DFT results

Crystal & Symmetry & Theory & Remark & Theoretical band gap [eV] & measured \\
\hline
Th$_4$N$_4$S$_3$ & Amm2, #38 & HSE06 & - & 2.69 & - \\
GeSi & R-3m & r2SCAN & - & 0.65 & Si0.5Ge0.5 (alloy, amorphous): optical gap 1.45 eV (film, hydrogenated a-Si,Ge:H, about 50 at.% Ge, glow discharge, Tauc plot) \\
PtGe3O8 & Cmmm & HSE06 & - & 3.19 & - \\
GaAlGeSiAs$_2$ & P3m1, #156 & an optimally tuned hybrid with spin-orbit coupling & - & 1.59 & - \\
SrGaAsO & P6$_3$mc, #186 & r2SCANh & - & 2.30 & - \\
Li16Cu3Ag4AuSb8 & P-4m2 & r2SCAN+rVV10 & - & 0.34 & - \\
Ca$_2$MgSiF$_2$ & P6$_3$/mmc, #194 & HSE06 & - & 1.27 & - \\
Gd$_4$Sc$_4$W$_3$MoO$_{24}$ & P1, #1 & HSE06 & - & 4.25 & - \\
LaCuSbO & P4/nmm, #129 & r2SCAN+rVV10 & - & 0.00 & - \\
ScHf$_3$Zr$_2$CuTe$_2$ & Pnma, #62 & r2SCAN+rVV10 & - & 0.00 & - \\
Sc$_2$ZrNbN$_4$ & P4/mmm, #123 & r2SCAN & - & 0.00 & - \\
RbMnN$_2$ & Cmce, #64 & r2SCAN & - & 0.00 & - \\
CuMoO$_4$ & C2/c, #15 & r2SCAN+U & - & 2.34 & - \\
NaCoPtO$_4$ & Imma, #74 & HSE06 & - & 3.61 & - \\
HgInSbTe & P3m1 & HSE06 & without spin-orbit coupling & 0.10 & - \\
Bi$_4$W$_2$O$_{11}$Te & P2/c, #13 & r2SCANh & - & 0.98 & - \\
TlCuO & I4/mmm, #139 & r2SCAN+U & - & 0.68 & - \\
Be$_7$C$_2$N$_2$ & P$\bar{4}$m2, #115 & HSE06 & - & 2.78 & - \\
HfNb$_2$Cu & P4$_2$/mmc, #131 & r2SCAN & - & 0.00 & - \\
Co3PtGa5 & R3m & r2SCAN & - & 0.00 & - \\
KVMoO6 & Cm & HSE06 & - & 3.97 & - \\
Be$_2$HgP$_2$ & P$\bar{3}$m1, #164 & HSE06 & - & 0.00 & - \\
Al$_4$TeS$_8$ & F$\bar{4}$3m, #216 & r2SCAN & without spin-orbit coupling & 0.12 & - \\
YbGa$_2$N$_2$ & P6$_3$/mmc, #194 & HSE06 & - & 0.85 & - \\